Computed values

Within rev-vdW-DF2, CH3CHCO/Co(0001) is found to have a ΔZPE_ads of 0 eV, a q_Bader(ads) of -0.68 e, a work-function difference between the surface with and without the adsorbate, one adsorbate per 0.85 nm² of -0.33 eV and a highest unscaled harmonic adsorbate frequency ω_max of 3023 cm⁻¹.
Within scalar-relativistic r2SCAN, an isolated neutral Rh–I atom pair (lowest electronic state found) is found to have an E(next) − E(lowest) for the electron configurations found at R = 0.35 Å of 0.01 eV, an E(next) − E(lowest) for the electron configurations found at R = 0.5 Å of 0.82 eV, an E(next) − E(lowest) for the electron configurations found at R = 0.6 Å of 0.65 eV, an E(next) − E(lowest) for the electron configurations found at R = 0.7 Å of 0.74 eV, an E(next) − E(lowest) for the electron configurations found at R = 1.2 Å of 0.43 eV and an E(next) − E(lowest) for the electron configurations found at R = 1.3 Å of 0.05 eV.
the elementary step *SiClOC(CH3)(CHC(CH3)(O)) → *acac + *SiCl over IrSi(011) (Si-terminated, cell with b < a < c) (acac: acetylacetonate) was studied in harmonic transition-state theory on rev-vdW-DF2 (remark: this method missed its lab check on barriers), where its log10 of the forward rate constant in s⁻¹ at 200 °C equals 1.4, its log10 of the forward rate constant in s⁻¹ at 300 °C equals 3.7, its log10 of the forward rate constant in s⁻¹ at 400 °C equals 5.4 and its log10 of the reverse rate coefficient in s⁻¹ per surface site at 300 °C, for unit coverages of the reacting species equals 10.5.
LiRuIn2 (space group Fm-3m) (r2SCAN structure) was studied in DFT-r2SCAN, where its ρ₀λ figure of merit in the constant-mean-free-path approximation equals 9.90 ×10⁻¹⁶ Ω m².
Within transition-state theory on rev-vdW-DF2//r2SCAN+rVV10, the reaction [C2H3O2]* + Ru(tmm)(CO)3 → [C2H3O2]Ru(tmm)(CO)2* + CO (Ru(tmm)(CO)3 = tricarbonyl(trimethylenemethane)ruthenium) at a full inhibitor layer of acetic acid (bound by AcOH → C2H3O2* + H*; 3.2 per nm²), less one molecule per cell, on bare C54-TiSi2(001) (1.57 nm² cell, gas at 10 Pa) (remark: not checked against measurements; an unconfirmed saddle; its electronic state is in doubt; the slab has a lower form; with estimated vibrations) is found to have a log10 of the net rate per site in s⁻¹ at 150 °C, ignoring competing reactions of -10.2, a log10 of the net rate per site in s⁻¹ at 250 °C, ignoring competing reactions of -8.7 and a log10 of the net rate per site in s⁻¹ at 350 °C, ignoring competing reactions of -7.7.
Within ωB97M-V/SMD//B3LYP-D4, Si(OH)3(SiH2CH3) + H2O → SiH3(CH3) + Si(OH)4 (in water) (undissociated molecules at 1 mol/L in pure water, no explicit solvent) (remark: checked against only a few measurements) is found to have a Gibbs free energy of reaction at 25 °C of -133.1 kJ mol⁻¹ and a ΔE_rxn (electronic) of -117.2 kJ mol⁻¹.
Pca2₁ ZrO2 with 3.12% Zn on cation sites, compensated by vacancies on 1.56% of O sites ((001) film at 0% biaxial strain, one quasi-random Zr31ZnO63 cell, single domain, axis 1 the long one and 3 along the polarization as counted from fluorite) was studied in DFT-r2SCAN (remark: not checked against measurements), where its d33,f along the film normal equals -3.52 pm/V.
Within scalar-relativistic PBE0, an isolated neutral C–Cu atom pair (lowest electronic state found, head-on collision, by centre-of-mass energy) (remark: not checked against measurements) is found to have a closest-approach distance at 1000 eV of 0.3472 Å and a closest-approach distance at 3000 eV of 0.2144 Å.
Within HSE06 on r2SCAN geometries, an O atom (neighbours In at 2.10 Å (which has 5 O), In at 2.12 Å (5 O), In at 2.13 Å (5 O); 2.85 Å from the defect) at an O vacancy (charge +2; the missing O was bonded to 1 In, 1 Ga and 1 Zn; nearest metals Zn at 2.3 Å, In at 2.6 Å, Ga at 2.7 Å, Zn at 3.2 Å and In at 3.4 Å) in amorphous InGaZnO4 (a-InGaZnO4) (remark: such values missed their lab check; a learned potential made the glass) is found to have a C_Q(¹⁷O) of 6.18 MHz and a quadrupolar asymmetry of 0.56.
B and Y co-doped wurtzite AlN (8.33% and 8.33% of cation sites, respectively) (stress-free, one quasi-random Al40B4Y4N48 cell) was studied in DFT-HSE06, where its open-circuit longitudinal sound velocity along the c axis equals 10.07 km/s.
Within r2SCAN+rVV10, OH adsorbed on bare monoclinic ZrO2(-111) (coverage 0.75 per nm², intact) (remark: not checked against measurements) is found to have an E_ad (negative values indicate attraction to the surface) of -1.90 eV.
Within DFT (LDA), anatase TiO2 ((101) film at -1% biaxial strain, space group C2/m, the ideal anatase cell's axes) (remark: the same calculation in r2SCAN+rVV10 missed its lab check; r2SCAN+rVV10 missed a lab check of how strain shifts anatase's soft mode) is found to have a frequency of the soft mode polarized along a of 225 cm⁻¹, a soft-mode frequency ω_s in the b direction of 258 cm⁻¹, a c-axis soft-mode frequency of 354 cm⁻¹, a fraction of the a-axis ionic permittivity due to the soft mode of 0.79, a fractional soft-mode contribution to ε_ion along b of 0.68 and a soft-mode dielectric strength normalised to the sum over all polar phonons (E ∥ c) of 0.99.